Calculated properties

Task: estimate the r2SCAN result for Ta₂Nb₆AsP₇ (Amm2, no. 38).
Answer: lattice parameter along the a axis 3.355 angstrom, lattice parameter b 6.683 angstrom and length of lattice vector c 23.00 angstrom